Computed values

We ran rev-vdW-DF2 on the band of the bend of OH bonded to Hf and Si (the lower in wavenumber of 2 such; one mode per cell) at the reacting site after the step O-H* + HfCl4 → O-HfCl3* + HCl on (10-10) surface of α-quartz SiO2 bearing 7.6 vicinal silanols per nm² (1.3 nm² supercell) (remark: not checked against measurements; the product may have lower forms) and found that its IR intensity per cell with the field normal to the surface is 0.1 km/mol.